Simulation summary

With GGA-PBEsol, we obtain for zirconium(IV) sulfide (Pca2₁) (uniaxial strain ε = -1.5% along [100]) a longest distance from Zr to its first shell of neighbours of 2.677 Å and a mean transverse strain of 0.547 %. With GGA-PBEsol, we obtain for ordered Zr₀.₂₅Ti₀.₇₅O₂ (C222) (uniaxial strain ε = +3% along [001]) a longest distance from Zr to its first shell of neighbours of 2.103 Å and a mean transverse strain of -1.259 %. With r²SCAN, we obtain for C₄Hf₂WZr (C2/m) ((100) plane strained biaxially by -1%) a longest distance from Zr to its first shell of neighbours of 2.295 Å and a strain normal to the (100) plane of 0.606 %. Calculations on ZrWSn2Se4S4 (C2/m) (-0.75% biaxial strain in the (100) plane) with r²SCAN yield a longest distance from Zr to its first shell of neighbours of 2.713 Å and a strain normal to the (100) plane of 0.656 %. With r²SCAN, we obtain for Zr2WMoN4 (Cm) (-1% biaxial strain in the (001) plane) a longest distance from Zr to its first shell of neighbours of 2.311 Å and a strain normal to the (001) plane of 0.666 %. With GGA-PBEsol, we obtain for Ge₂NiZr (Pmn2₁) ((010) plane strained biaxially by -1%) a longest distance from Zr to its first shell of neighbours of 3.167 Å and a strain normal to the (010) plane of 1.096 %. With GGA-PBEsol, we obtain for ordered Zr₀.₁₂₅Ti₀.₈₇₅N (C2/m) ((001) plane strained biaxially by -1%) a longest distance from Zr to its first shell of neighbours of 2.180 Å and a strain normal to the (001) plane of 0.730 %. Calculations on Zr5CN4 (C2/m) (-0.8% biaxial strain in the (100) plane) with r²SCAN yield a longest distance from Zr to its first shell of neighbours of 2.336 Å and a strain normal to the (100) plane of 0.536 %. Calculations on BaPbZr2O6 (Pmm2) (+0.5% uniaxial strain along [001]) with GGA-PBEsol yield a longest distance from Zr to its first shell of neighbours of 2.184 Å and a mean transverse strain of -0.127 %. Calculations on Ba3ZrTi2O9 (Cmm2) (+1.6% biaxial strain in the (100) plane) with r²SCAN yield a longest distance from Zr to its first shell of neighbours of 2.145 Å and a strain normal to the (100) plane of -0.862 %. Calculations on Pt₃Se₈Zr (P2/m) ((001) plane strained biaxially by +0.8%) with PBE+D3(BJ) yield a longest distance from Zr to its first shell of neighbours of 2.698 Å and a strain normal to the (001) plane of -1.149 %. Calculations on ZrTi2Si2Ge (Cmmm) (at 10 GPa) with GGA-PBE yield a longest distance from Zr to its first shell of neighbours of 2.958 Å and a change in volume of -7.561 %. Calculations on BaZrTe6 (Amm2) (+0.75% biaxial strain in the (001) plane) with PBE+D3(BJ) yield a longest distance from Zr to its first shell of neighbours of 3.208 Å and a strain normal to the (001) plane of -0.418 %. Calculations on zirconium nitride bromide (Pmmn) ((001) plane strained biaxially by -0.8%) with r2SCAN+D3(BJ) yield a longest distance from Zr to its first shell of neighbours of 2.143 Å and a strain normal to the (001) plane of 0.687 %. With r²SCAN, we obtain for ZrSi2O6 (C222) (+2.4% biaxial strain in the (001) plane) a longest distance from Zr to its first shell of neighbours of 1.960 Å and a strain normal to the (001) plane of -3.209 %. Calculations on ordered Hf₀.₇₅Zr₀.₂₅O₂ (Pmm2) ((001) plane strained biaxially by +0.8%) with GGA-PBE yield a longest distance from Zr to its first shell of neighbours of 2.085 Å and a strain normal to the (001) plane of -0.313 %.